* CdCl2, In-on-Cd substitution (InCd) in a sheet, doped with 25% indium: PBEsol electron work function 5.02 eV
* cubic AlNaCs2Cl6 (space group Fm-3m), Ag-on-Na substitution (AgNa), 1 in every 4 substituted: PBEsol unit-cell edge length a 10.17 Å, average of the 6 shortest interatomic distances from the doping site 2.720 Å, relative change in volume per atom -0.878 %
* orthorhombic Ta2O5 (space group Pmmn), Hf-on-Ta substitution (HfTa), doped with 25% hafnium: PBEsol (remark: doubtful: the moment doesn't fit the electron count, so bands are partly filled on this k-mesh) net magnetic moment of the simulation cell (spin only) 0.514 Bohr magnetons, highest spin moment of any atom 0.168 Bohr magnetons
* tetragonal Sn2PbCaCs4Br12 (space group I4/mmm): AM05 harmonic mean of the directional hole effective masses 0.174 mₑ
* monoclinic Cd2SrBaNa4Sb4 (space group Pm): r2SCAN aggregate shear-wave velocity VS 1.811 km/s, ΘD (elastic) 192.4 K
* B2 AgSc (110) surface (space group Pm-3m), 14.6 Å thin film: PBEsol (remark: doubtful: it includes the strain energy of another functional's geometry) surface energy σ 1.31 J/m^2
* Ni6CuInAu4 (space group Pmm2): PBE (remark: doubtful: it includes the strain energy of another functional's geometry) formation enthalpy 0.14 eV atom⁻¹
* WC-type WN: PBE unit-cell edge length a 2.866 Å, c-axis length 2.905 Å, volumetric mass density 15.89 g/cm³, nearest-neighbor distance averaged over all atoms 2.202 Å, minimum nearest-neighbour distance 2.202 Å [experiment: a = 2.893, c = 2.826 Å (simple hexagonal, 298 K), density 15940 kg/m³ (hexagonal)]
* tetragonal SiGe3 (space group P-4m2): PBE Γ-point frequency of the computational cell's topmost phonon branch 383.9 cm⁻¹
* hexagonal ZrN (10-10) surface (space group P6_3/mmc), 5.5 Å thin film: LDA electron work function 3.67 eV [experiment: ZrN (Fm-3m): work function 3.9 eV]
* WC-type NbN, Zr-on-Nb substitution (ZrNb), 1 in every 18 substituted: PBEsol N(E) within ~0.4 eV of EF 0.228 states/eV per atom
* Hg2AsI (space group R3m): PET-OMAD-S (machine-learned potential) (remark: without LO-TO splitting) highest-frequency Γ mode without LO–TO splitting 198 cm⁻¹
* face-centered cubic Ni (110) surface, 13.5 Å thin film: MEAM (force field) surface energy σ 2.18 J/m^2 [experiment: Ni (Fm-3m): mean surface energy 1.94 J/m² (at melting point, in vacuum, zero creep)]
* tetragonal Zr3GeO8 (space group I-42m): revPBE formation enthalpy -2.93 eV atom⁻¹
* monoclinic VTaSb2O10 (space group Cm): MACE-MPA-0 (machine-learned potential) Γ-point frequency of the computational cell's topmost phonon branch 912.7 cm⁻¹
* orthorhombic InScY2N4 (space group Pmmm): PBE unit-cell edge length a 3.390 Å, cell length b 4.755 Å, c-axis length 6.759 Å